Computed values

Task: estimate the rev-vdW-DF2 result for the reaction Ru(acac)* + O* → Ru* + CH3C(O)2CHC(CH3)O* on Ru(10-11) (acac: acetylacetonate) (remark: the saddle is only one stage's, and another may be higher; the barrier may be too low, as DFT didn't follow the whole path; DFT didn't follow the whole path; the saddle is mainly another motion than the bond's breaking).
Answer: Ru-O separation at the saddle point for the dissociating bond 2.89 Å, carbon-oxygen distance in the activated complex (bond being formed) 1.43 Å, transition-state imaginary-mode wavenumber with immobile slab atoms, sign dropped 67 cm^-1, net atomic Bader charges summed over the adsorbate in the transition state -1.40 e and zero-point vibrational energy correction to the forward reaction barrier 0.02 eV

Q: What does ωB97M-V/SMD//B3LYP-D4 give for the aqueous reaction H3PO4 + [Ga(OH)3(NH2)]⁻ → NH3 + [P(O)(OH)2(OGa(OH)3)]⁻ (undissociated solutes at 1 mol L⁻¹ in pure water, no explicit solvent molecules) (remark: checked against only a few measurements)?
A: The ΔG_rxn at 25 °C is -103.8 kJ mol⁻¹ and the ΔE_rxn (electronic) is -126.1 kJ mol⁻¹.

Task: estimate the r2SCAN-D4//ωB97X-D3(BJ) result for the gas-phase ligand exchange Ga(CH3)3 + Al(CH3)2Cl → Ga(CH3)2Cl + Al(CH3)3 (remark: not checked against measurements).
Answer: ΔHr(T = 298 K) 21.4 kJ mol⁻¹

Task: estimate the transition-state theory with Eckart tunneling on ωB97M-V//ωB97X-D3(BJ) (ωB97X-V for some structures) result for the gas-phase addition of NH3 to MoOF4 to form Mo(NH2)(OH)F4 (remark: not checked against measurements; may be far slower at low pressure).
Answer: log10 rate constant (cm3 molecule-1 s-1, 100 °C, high-P limit) -34.2, log10 rate constant (cm3 molecule-1 s-1, 200 °C, high-P limit) -29.8, log10 rate constant (cm3 molecule-1 s-1, 300 °C, high-P limit) -26.9 and log10 rate constant (cm3 molecule-1 s-1, 400 °C, high-P limit) -24.8

Q: What does HSE06 ΔSCF on r2SCAN+rVV10 geometries give for a C atom (in C6H16N, which has no bond to the surface; bonded to 3 H and C; one of 3 alike) of reacted NEt3 (turned into C6H16N (with H from the slab, with no bond to the surface)) on a-SiO2 (4.1 OH/nm²) (surface coverage 0.69 nm⁻²) (remark: not checked against measurements; one small patch, and a learned potential made the glass; the surface is metastable, as it has a lower form; other products may be lower)?
A: The core-level C 1s binding-energy shift (relative to C bonded to 3 H and C in gaseous NEt3) is 0.50 eV.

Q: What does a collision-limit estimate on ωB97M-V//PBE0-D3(BJ) give for the gas-phase reaction GeH3Cl → GeH3 + Cl (remark: not checked against measurements)?
A: The upper bound on log10(k∞/s⁻¹) at 200 °C is -27.4, the upper bound on log10(k∞/s⁻¹) at 300 °C is -19.7 and the upper bound on log10(k∞/s⁻¹) at 400 °C is -14.3.

Q: What does DFT-r2SCAN give for the substitutional-interstitial Ru-B pair (Ru on the Cu site) in Cu (Fm-3m) (separated by 1.91 Å, 4 host atoms adjacent to both, 5 Cu around B, 108-site supercell)?
A: The change in relaxation volume upon pair formation is 0.7 Å³, the largest displacement among the host lattice atoms is 0.18 Å, the partial charge on ruthenium from Bader analysis is -0.33 e, the nearest Ru–Cu separation is 2.52 Å, the off-centre shift of ruthenium relative to its lattice site is 0.11 Å and the partial charge on boron from Bader analysis is -0.09 e.

Task: estimate the ωB97M-V//r2SCAN+rVV10 result for the reaction O-H* + HfCp(OMe)3 → O-Hf(OMe)3* + CpH (HfCp(OMe)3 = (cyclopentadienyl)trimethoxohafnium) at a full inhibitor layer of bis(dimethylamino)dimethylsilane (bound by SiMe2(NMe2)2 + H* → SiC4H12N* + C2H7N; 1.7 per nm²), less one molecule per cell, on a-HfO2 (6.7 OH/nm²) (A = 1.19 nm² per cell) (remark: not checked against measurements; one patch of a glass that a learned potential made).
Answer: energy of the adsorbed products relative to the separated reactants -1.56 eV and ΔE, separated reactants → separated products -0.82 eV

Q: What does B2GP-PLYP-D3(BJ)//ωB97X-D3(BJ) give for the gas-phase dissociative electron attachment e⁻ + iPrCpH → C8H11⁻ (SMILES C[C](C)C1=CC=CC1) + H (parent molecule: 1-isopropylcyclopentadiene) (remark: not checked against measurements)?
A: The thermodynamic energy threshold E_thr at 0 K is 2.74 eV.

Q: What does DFT-r2SCAN give for an ordered alloy formed by replacing 1 out of every 8 Ga atoms with Mg in GaAs (gallium arsenide) (F-43m) (F-43m Ga7MgAs8 simulation cell, zero net charge)?
A: The mean lattice parameter ⟨a⟩ (host-cell basis) is 5.707 Å and the volume change per Mg atom relative to the pure host is 7.2 Å³.

Task: estimate the DFT (LDA) result for polar orthorhombic (Pca21) ZrO2 with Sb on 18.8% of the cation sites and compensating vacancies on 4.69% of the O sites (stress-free, one quasi-random Zr26Sb6O61 cell) (remark: not checked against measurements).
Answer: mean electronic dielectric constant 5.85

Task: estimate the DFT-HSE06 result for oxygen vacancy near the a-HfO2/a-In2O3 interface (2.0 Å into the amorphous HfO2 from interface 1, total charge +1, reaction: H in the O vacancy → the vacancy + H on a nearby anion) (remark: one path at one site in one model; the products have a lower arrangement; not checked against measurements).
Answer: activation energy for the reverse reaction, Ea,r 1.01 eV and reaction energy, ΔE 0.54 eV

Task: estimate the scalar-relativistic Hartree-Fock result for a free pair of neutral fluorine and selenium atoms (for the lowest-energy unrestricted determinant found) (remark: unlike r2SCAN's).
Answer: Nα − Nβ at R = 0.25 Å 3 and Nα − Nβ at R = 0.3 Å 3

Task: estimate the r2SCAN+rVV10 result for an MFM capacitor at 0 V (ferroelectric: tetragonal P4mm KNbO3 (001), both electrodes: Au (001)) (17 cation planes thick, ending in KO, fcc Au strained to fit the film, abrupt single-domain model, planes counted from the interface that the polarization points away from) (remark: not checked against measurements).
Answer: mean QTAIM charge of the cations in cation plane 13 0.83 e, mean QTAIM charge of the cations in cation plane 14 2.86 e, mean QTAIM charge of the cations in cation plane 15 0.83 e, mean QTAIM charge of the cations in cation plane 16 2.84 e and mean QTAIM charge of the cations in cation plane 17 0.82 e

Task: estimate the DFT-r2SCAN result for fcc Rh(110) with 16.3 nm⁻² of O, randomly deposited and then annealed (mean of 2 realizations, slab cross-section 123 Å²) (remark: not checked against measurements; a lower electronic state was found but not used).
Answer: fraction of reflected electrons with conserved in-plane wavevector 0.24 and electron interband reflection coefficient 0.53

Task: estimate the r2SCAN+rVV10 result for single Li atom on suspended pristine graphene, 4% biaxial tension applied (activated state for permeation through the membrane) (remark: the spin state depends on the k-mesh).
Answer: m_Hirshfeld(Li) 0.00 μ_B and net spin moment 0 μ_B

Q: What does scalar-relativistic CCSD(T) give for an isolated pair of neutral Ne and S atoms (lowest electronic state found, relative to the separate atoms) (remark: not checked against measurements)?
A: The energy relative to the separated atoms at R = 0.1 Å is 11834.1 eV, the energy relative to the separated atoms at R = 0.125 Å is 8310.7 eV, the energy relative to the separated atoms at R = 0.15 Å is 6136.4 eV, the energy relative to the separated atoms at R = 0.2 Å is 3634.1 eV, the energy relative to the separated atoms at R = 0.25 Å is 2290.4 eV and the energy relative to the separated atoms at R = 0.3 Å is 1518.2 eV.

Q: What does ωB97M-V/SMD//B3LYP-D4 with 12 explicit outer waters give for the ionic dissociation of C4H6O5 in liquid H2O yielding C4H5O5⁻ + H⁺ (ligand, in any protonation state: L-malate) (remark: the method's mean absolute error on like measurements is 1.1 log units)?
A: The acid dissociation exponent at 25 °C is 6.0 and the standard reaction Gibbs energy at 25 °C is 34.2 kJ mol⁻¹.

Q: What does DFT-HSE06 give for F on C's site next to a vacancy of Si in 4H-SiC (P63mc) (on the hexagonal site of Si and the quasi-cubic site of C, net spin 1 μB at charge +2 and 2 μB at charge +1) (remark: may be a broken-symmetry spin state)?
A: The (2+/+) charge transition level above the VBM is 0.75 eV and the (2+/+) charge transition level below the CBM is 2.40 eV.

Q: What does r2SCAN+rVV10 give for monoclinic (P21/c) HfO2 with Y on 12.5% of the cation sites and compensating vacancies on 3.12% of the O sites, with the dopants filling adjacent cation planes in turn, normal to the polar phase's a axis (stress-free, Hf28Y4O62 cell) (remark: not checked against measurements)?
A: The E − E_Pca2_1 is -21.2 meV per formula unit.

Task: estimate the LAK on r2SCAN geometries result for an In atom (bonded to 6 O; 3.58 Å from the defect) at interstitial H (charge +1; as a hydroxyl; nearest metals Ga at 2.6 Å, In at 2.6 Å, Ga at 2.7 Å, In at 2.8 Å and In at 3.0 Å) in amorphous InGaZnO_x (In/Ga/Zn molar ratio 2/3/1) (remark: such values missed their lab check, which had only other elements; a learned potential made the glass).
Answer: C_Q(¹¹⁵In) 208 MHz

Task: estimate the r2SCAN+rVV10 result for the etch step (*Si)(*SiF)2SiF + H(g) → (*SiF)2SiHF + *Si• (H• breaking the Si-Si back bond) on Si(110) with a single fluorine atom chemisorbed on each first-layer silicon atom (simulation cell of 1.25 nm²).
Answer: change in outward dipole moment per cell from the initial surface to the adsorbed products 0.13 e Å

Task: estimate the r2SCAN+rVV10 result for single V atom on freestanding 1H-WS2 monolayer with one S vacancy in the top S layer (relaxed adsorption geometry, approach from above, periodic sheet of 80 atoms).
Answer: highest occupied level relative to vacuum on the atom side -5.19 eV and bottom empty electronic level, measured from the vacuum level on the side where the atom sits -4.05 eV

Q: What does harmonic transition-state theory on RPBE//rev-vdW-DF2 give for BO* dissociation to B* and O* on the Ni/Si-terminated NiSi(111) surface (remark: the barrier may be too low, as DFT didn't follow the whole path)?
A: The log10 kf(200 °C) in s⁻¹ is -0.1, the log10 kf(300 °C) in s⁻¹ is 2.3, the log10 kf(400 °C) in s⁻¹ is 3.9 and the lg(k_rev/s⁻¹) at 300 °C, site-normalised, unit coverages is 2.8.